First-principles data

amorphous Al–La–O (26.4 at.% Al, 13.6 at.% La and 60 at.% O) by r2SCAN+rVV10 (remark: a learned potential made the glass; this method failed its lab check; its conductivities tend to be low) -> Allen-Feldman thermal conductivity (100 K) 0.410 W/(m K), Allen-Feldman thermal conductivity (150 K) 0.597 W/(m K), Allen-Feldman thermal conductivity (200 K) 0.736 W/(m K), Allen-Feldman thermal conductivity (250 K) 0.836 W/(m K), Allen-Feldman thermal conductivity (400 K) 1.00 W/(m K), Allen-Feldman thermal conductivity (500 K) 1.05 W/(m K)
amorphous Hf–La–Ti–O (20 at.% Hf, 7.3 at.% La, 7.3 at.% Ti and 65.5 at.% O) by r2SCAN+rVV10 (remark: a learned potential made the glass; this method failed its lab check; its conductivities tend to be low) -> Allen-Feldman thermal conductivity (100 K) 0.400 W/(m K), Allen-Feldman thermal conductivity (150 K) 0.550 W/(m K), Allen-Feldman thermal conductivity (200 K) 0.664 W/(m K), Allen-Feldman thermal conductivity (250 K) 0.747 W/(m K), Allen-Feldman thermal conductivity (400 K) 0.881 W/(m K), Allen-Feldman thermal conductivity (500 K) 0.922 W/(m K)
amorphous Pb45Nb27Hf20Bi8 oxide by r2SCAN+rVV10 (remark: a learned potential made the glass; this method failed its lab check; its conductivities tend to be low) -> Allen-Feldman thermal conductivity (100 K) 0.275 W/(m K), Allen-Feldman thermal conductivity (150 K) 0.364 W/(m K), Allen-Feldman thermal conductivity (200 K) 0.431 W/(m K), Allen-Feldman thermal conductivity (250 K) 0.480 W/(m K), Allen-Feldman thermal conductivity (400 K) 0.557 W/(m K), Allen-Feldman thermal conductivity (500 K) 0.581 W/(m K)
amorphous GeSe (atomic ratio Ge:Se = 44:56) by r2SCAN+rVV10 (remark: a learned potential made the glass; this method failed its lab check; its conductivities tend to be low) -> Allen-Feldman thermal conductivity (100 K) 0.163 W/(m K), Allen-Feldman thermal conductivity (150 K) 0.175 W/(m K), Allen-Feldman thermal conductivity (200 K) 0.180 W/(m K), Allen-Feldman thermal conductivity (250 K) 0.183 W/(m K), Allen-Feldman thermal conductivity (400 K) 0.186 W/(m K), Allen-Feldman thermal conductivity (500 K) 0.187 W/(m K)
amorphous Hf–Si–O (21.3 at.% Hf, 12 at.% Si and 66.7 at.% O) by r2SCAN+rVV10 (remark: a learned potential made the glass; this method failed its lab check; its conductivities tend to be low) -> Allen-Feldman thermal conductivity (600 K) 0.805 W/(m K)
amorphous Si–Ba–O–N (27.4 at.% Si, 16.1 at.% Ba, 27.7 at.% O and 28.8 at.% N) by r2SCAN+rVV10 (remark: a learned potential made the glass; this method failed its lab check; its conductivities tend to be low) -> Allen-Feldman thermal conductivity (600 K) 0.672 W/(m K)
amorphous Ge5Se50Te45 by r2SCAN+rVV10 (remark: a learned potential made the glass; this method failed its lab check; its conductivities tend to be low) -> Allen-Feldman thermal conductivity (100 K) 0.126 W/(m K), Allen-Feldman thermal conductivity (150 K) 0.130 W/(m K), Allen-Feldman thermal conductivity (200 K) 0.132 W/(m K), Allen-Feldman thermal conductivity (250 K) 0.133 W/(m K), Allen-Feldman thermal conductivity (400 K) 0.134 W/(m K), Allen-Feldman thermal conductivity (500 K) 0.134 W/(m K)
amorphous Si–O–N (38.4 at.% Si, 31.4 at.% O and 30.2 at.% N) by r2SCAN+rVV10 (remark: a learned potential made the glass; this method failed its lab check; its conductivities tend to be low) -> Allen-Feldman thermal conductivity (100 K) 0.456 W/(m K), Allen-Feldman thermal conductivity (150 K) 0.705 W/(m K), Allen-Feldman thermal conductivity (200 K) 0.892 W/(m K), Allen-Feldman thermal conductivity (250 K) 1.03 W/(m K), Allen-Feldman thermal conductivity (400 K) 1.29 W/(m K), Allen-Feldman thermal conductivity (500 K) 1.38 W/(m K)